Q: What does r2SCAN+rVV10 give for K2PtAs2Se6 (P-3, No. 147)?
A: The energy above hull is 20 meV/atom, the cohesive energy is 3.37 eV/atom, the density is 5.08 g/cm³ and the formation energy with spin-orbit coupling is -0.617 eV/atom.

Task: estimate the r²SCAN result for GdYb3V4O16 (C222).
Answer: other spins edge below the valence band top 0.21 eV and other spins edge above the conduction band bottom 2.25 eV

Task: estimate the r2SCAN+U+rVV10 result for Ag3VCl7 (silver vanadium chloride) (Cm, No. 8).
Answer: electron density of states mass 4.2 m_e, effective density of conduction states at 300 K 2.2e+20 per cm³, distance to the next conduction band of its spin 0.12 eV, distance to the conduction bottom of the other spin 1.24 eV, hole mass 3.3 m_e and hole density of states mass 6.2 m_e

Task: estimate the r²SCAN result for Zr4PdGa (I422).
Answer: formation energy -0.49 eV/atom

Task: estimate the r²SCAN result for MgTeO4 (Pbcn, No. 60).
Answer: formation energy -1.74 eV/atom

Task: estimate the r²SCAN result for the Li-Pd-Sn compound LiPd2Sn (Fm-3m, No. 225).
Answer: formation energy -0.64 eV/atom

Task: estimate the r2SCAN+U result for tripotassium hexafluorocobaltate (C2/m, No. 12).
Answer: formation energy -2.74 eV/atom

Task: estimate the r2SCAN+rVV10 result for Ag2Hg7P8I6 (C2/m, No. 12).
Answer: formation energy -0.22 eV/atom

Q: What does r²SCAN give for SrFeAl11 (C2/m)?
A: The elastic constant (C44) is 50.1 GPa, the elastic constant (C55) is 45.3 GPa, the elastic constant (C66) is 54.3 GPa, the elastic constant (C15) is -0.3 GPa, the elastic constant (C25) is -8.2 GPa and the elastic constant (C35) is 3.8 GPa.

Task: estimate the r²SCAN result for GeV4Se8 (I-4m2).
Answer: mean Bader basin volume (Ge) 17.7 Å³, mean Bader basin volume (V) 10.6 Å³ and mean Bader basin volume (Se) 27.5 Å³

Task: estimate the r²SCAN result for Cs2Cu3TiF12 (cesium copper titanium fluoride) (P2_1/c, No. 14).
Answer: shear modulus 19.6 GPa, Young's modulus 49.1 GPa, Poisson ratio 0.25, density 4.29 g/cm³, hydrostatic bulk modulus 31.4 GPa and universal anisotropy index 0.35

Q: What does r²SCAN give for CaPt3Si (calcium platinum silicide) (I4mm, No. 107)?
A: The field gradient Vzz (Ca) is 1.74 ×10²¹ V/m², the field gradient's asymmetry (Ca) is 0.00, the quadrupole coupling size (Ca) is 1.72 MHz, the highest NQR line (Ca) is 0.368 MHz, the field gradient Vzz (Si) is -4.00 ×10²¹ V/m² and the field gradient's asymmetry (Si) is 0.00.

Q: What does r2SCAN+rVV10 give for Y5Te4Se (I4/mmm, No. 139)?
A: The states at the Fermi level per eV per atom of its element (Y 4d) is 0.74, the states at the Fermi level per eV per atom of its element (Te 5s) is 0.007, the states at the Fermi level per eV per atom of its element (Te 5p) is 0.089 and the states at the Fermi level per eV per atom of its element (Se 4p) is 0.044.

Task: estimate the r²SCAN result for the Y-Zn-In compound YZn2In2 (I4/mmm, No. 139).
Answer: electrons per atom (filled shells, Y 4d) 2.3, band centre from the Fermi level (filled shells, Y 4d) -2.04 eV, electrons per atom (filled shells, Zn 3d) 9.9, band centre from the Fermi level (filled shells, Zn 3d) -7.77 eV, electrons per atom (filled shells, In 5s) 1.2 and band centre from the Fermi level (filled shells, In 5s) -6.18 eV

Q: What does r²SCAN give for Y2PdGe2 (yttrium palladium germanide) (C2/m, No. 12)?
A: The magnetisation is 0.061 T and the spin polarisation at Fermi level is 40 %.

Task: estimate the r2SCAN+rVV10 result for ZnIn2TeS3 (P1, No. 1).
Answer: elastic constant (C45) -2.1 GPa, elastic constant (C46) 2.0 GPa and elastic constant (C56) 1.8 GPa

Task: estimate the r²SCAN result for CsV2AsO8 (P-3, No. 147).
Answer: mean electron effective mass 3.70 m_e

Q: What does r²SCAN give for Ba2Pt6SnSb (barium platinum tin antimonide) (C2/m, No. 12)?
A: The interband ε2 (3 eV) is 9.3 and the interband ε2 (5 eV) is 5.5.

Task: estimate the r²SCAN result for the 197Au Mössbauer parameters of C1b MnAuSn.
Answer: quadrupole splitting (Au) 0.00 mm/s

Task: estimate the r²SCAN result for SmCoSi2 (samarium cobalt silicide) (Cmcm, No. 63).
Answer: interband ε2 (3 eV) 12 and interband ε2 (5 eV) 10

Task: estimate the r2SCAN+U result for NpMo2O6 (neptunium molybdenum oxide) (P4_2/mnm, No. 136).
Answer: volume 12.7 Å³/atom

Q: What does r²SCAN give for La4Rh (I41/amd)?
A: The magnetisation is 0.051 T and the spin polarisation at Fermi level is 13 %.

Q: What does r²SCAN give for the Mg-Ti-In compound Mg3Ti3In2 (Amm2, No. 38)?
A: The mean Bader charge (Mg) is 1.42 e, the mean Bader charge (Ti) is 0.08 e and the mean Bader charge (In) is -2.26 e.

Q: What does r²SCAN give for VMoB3 (Cmcm)?
A: The shear modulus is 218 GPa, the Young's modulus is 528 GPa, the Poisson ratio is 0.21, the density is 6.77 g/cm³, the hydrostatic bulk modulus is 308 GPa and the universal anisotropy index is 0.10.